Calculated properties

DFT-PBEsol gives Cu substituting for Mg in MgScB4 (space group Pmmm) (1 in 4) a substitution energy E<sub>sub</sub> of 1.3 eV. DFT-PBE gives Li substituting for Mg in Mg3Ni3As4 (space group R3m) (1 in 9) (remark: doubtful: it includes the strain energy of another functional's geometry) a substitution energy E<sub>sub</sub> of -0.2 eV. PET-OMat-S (machine-learned potential) predicts that the N<sub>P</sub> defect in Zr<sub>2</sub>Ge<sub>2</sub>PCl (space group P4mm) (on 1 of 4 sublattice sites) has a substitution energy E<sub>sub</sub> of 1.7 eV. DFT-PBEsol predicts that the Al<sub>Pb</sub> defect in hunchunite (Au<sub>2</sub>Pb) (on 1 of 8 sublattice sites) has a substitution energy E<sub>sub</sub> of 0.6 eV. DFT-PBE predicts that the Se<sub>Cl</sub> defect in Ca<sub>2</sub>AsCl (space group P3m1) (on 1 of 9 sublattice sites) (remark: doubtful: it includes the strain energy of another functional's geometry) has a substitution energy E<sub>sub</sub> of 1.7 eV. DFT (LDA) gives the I<sub>Se</sub> defect (site 3 of 3) in ordered WS<sub>0.5</sub>Se<sub>1.5</sub> (space group P-6m2) (on 1 of 18 sublattice sites) (remark: doubtful: it includes the strain energy of another functional's geometry) a substitution energy E<sub>sub</sub> of 1.6 eV. DFT-PBEsol gives the Zr<sub>Hf</sub> defect in HfNb<sub>2</sub>CN<sub>2</sub> (space group P-3m1) (on 1 of 4 sublattice sites) a substitution energy E<sub>sub</sub> of 0.0 eV. PET-OMat-S (machine-learned potential) predicts that Fe substituting for Ni in B20 NiSi (space group P213) (1 in 16) has a substitution energy E<sub>sub</sub> of -0.6 eV. PET-OMAD-S (machine-learned potential) gives In substituting for Sn in rutile SnO2 (space group P42/mnm) (1 in 8) a substitution energy E<sub>sub</sub> of 2.0 eV. DFT-PBE predicts that Ge substituting for As in LuAsO4 (space group I41/amd) (1 in 8) (remark: doubtful: it includes the strain energy of another functional's geometry) has a substitution energy E<sub>sub</sub> of 0.6 eV. AM05 predicts that the Ga<sub>Cd</sub> defect in Li<sub>2</sub>AuCd (space group Fm-3m) (on 1 of 8 sublattice sites) (remark: doubtful: it includes the strain energy of another functional's geometry) has a substitution energy E<sub>sub</sub> of 0.0 eV. DFT (LDA) gives the Te<sub>Se</sub> defect in ordered SnS<sub>1.5</sub>Se<sub>0.5</sub> (space group Ima2) (on 1 of 4 sublattice sites) (remark: doubtful) a substitution energy E<sub>sub</sub> of 0.6 eV. DFT (LDA) predicts that the Br<sub>Te</sub> defect (site 1 of 3) in ordered Sb<sub>2</sub>Se<sub>1.5</sub>Te<sub>1.5</sub> (space group Pm) (on 1 of 12 sublattice sites) (remark: doubtful: it includes the strain energy of another functional's geometry) has a substitution energy E<sub>sub</sub> of -0.7 eV. SevenNet-l3i5+D3(BJ) (machine-learned potential) gives the Zn<sub>Al</sub> defect (site 1 of 2) in Al<sub>2</sub>B<sub>3</sub>N<sub>5</sub> (space group Cm) (on 1 of 6 sublattice sites) a substitution energy E<sub>sub</sub> of 3.0 eV. r2SCAN+rVV10 predicts that the Al<sub>Si</sub> defect (site 3 of 5) in Sn<sub>2</sub>Si<sub>5</sub>Ge<sub>7</sub> (space group Cm) (on 1 of 15 sublattice sites) (remark: doubtful) has a substitution energy E<sub>sub</sub> of -0.2 eV. r2SCAN+rVV10 predicts that Al substituting for Sn in SnS2 (space group I41/amd) (1 in 8) (remark: doubtful: it includes the strain energy of another functional's geometry) has a substitution energy E<sub>sub</sub> of -0.4 eV. DFT-PBE predicts that the P<sub>C</sub> defect (next to 3 Hf and 3 Ti) in ordered Hf<sub>0.75</sub>Ti<sub>0.25</sub>C (space group R-3m) (on 1 of 16 sublattice sites) has a substitution energy E<sub>sub</sub> of 0.2 eV. PET-OMAD-S (machine-learned potential) gives Ge substituting for Al (next to 6 Al, 3 Nb and 3 Ti) in TiNb3Al2C2 (space group P3m1) (1 in 8) a substitution energy E<sub>sub</sub> of -0.3 eV. DFT-PBE gives the Cs<sub>K</sub> defect in potassium hexafluoroplatinate(IV) (space group P-3m1) (on 1 of 12 sublattice sites) a substitution energy E<sub>sub</sub> of 0.1 eV. DFT-PBEsol gives the Cu<sub>Zn</sub> defect in zinc chromite (space group I4<sub>1</sub>/amd) (on 1 of 4 sublattice sites) a substitution energy E<sub>sub</sub> of 1.8 eV. TPSS predicts that the Bi<sub>Sn</sub> defect (site 2 of 2) in HfTiSn<sub>2</sub>S<sub>8</sub> (space group P1) (on 1 of 4 sublattice sites) (remark: doubtful: it includes the strain energy of another functional's geometry) has a substitution energy E<sub>sub</sub> of 0.9 eV. DFT (LDA) gives the Bi<sub>Ge</sub> defect (next to 4 Si) in ordered Si<sub>0.5</sub>Ge<sub>0.5</sub> (space group P3m1) (on 1 of 16 sublattice sites) (remark: doubtful: it includes the strain energy of another functional's geometry) a substitution energy E<sub>sub</sub> of 1.5 eV. DFT-PBEsol gives the Hf<sub>Sn</sub> defect in Ba<sub>2</sub>SnTiO<sub>6</sub> (space group Fm-3m) (on 1 of 4 sublattice sites) (remark: doubtful: it includes the strain energy of another functional's geometry) a substitution energy E<sub>sub</sub> of -6.3 eV. DFT-PBE predicts that the B<sub>Si</sub> defect in silica (space group I-4) (on 1 of 12 sublattice sites) has a substitution energy E<sub>sub</sub> of 4.1 eV. DFT-PBE gives the N<sub>O</sub> defect (site 2 of 4) in ZrSi<sub>3</sub>O<sub>8</sub> (space group C2) (on 1 of 16 sublattice sites) (remark: doubtful: it includes the strain energy of another functional's geometry) a substitution energy E<sub>sub</sub> of 4.9 eV. DFT-PBE gives the Zn<sub>Co</sub> defect in FeSi-type cobalt monosilicide (on 1 of 16 sublattice sites) a substitution energy E<sub>sub</sub> of 2.6 eV. DFT (r2SCAN) predicts that the Sb<sub>Si</sub> defect in Mg<sub>2</sub>GeSiN<sub>4</sub> (space group P2<sub>1</sub>) (on 1 of 4 sublattice sites) (remark: doubtful: it includes the strain energy of another functional's geometry) has a substitution energy E<sub>sub</sub> of 6.4 eV. MACE-MPA-0+D3(BJ) (machine-learned potential) predicts that the Nb<sub>Mo</sub> defect in W<sub>2</sub>MoS<sub>6</sub> (space group P1) (on 1 of 4 sublattice sites) has a substitution energy E<sub>sub</sub> of -0.3 eV. MACE-MPA-0 (machine-learned potential) gives the Mn<sub>Ru</sub> defect in L21 TiAlRu<sub>2</sub> (on 1 of 16 sublattice sites) a substitution energy E<sub>sub</sub> of 0.7 eV. PET-OMat-S (machine-learned potential) gives the Sc<sub>V</sub> defect in VSiC<sub>2</sub> (space group R3m) (on 1 of 7 sublattice sites) a substitution energy E<sub>sub</sub> of -0.6 eV. PW91 gives the Si<sub>Al</sub> defect in AlGaMgO<sub>4</sub> (space group R3m) (on 1 of 4 sublattice sites) (remark: doubtful: it includes the strain energy of another functional's geometry) a substitution energy E<sub>sub</sub> of 3.4 eV. DFT-PBE gives the Sn<sub>Bi</sub> defect in BiRuO<sub>3</sub> (space group R3c) (on 1 of 6 sublattice sites) (remark: doubtful: it includes the strain energy of another functional's geometry) a substitution energy E<sub>sub</sub> of -0.3 eV.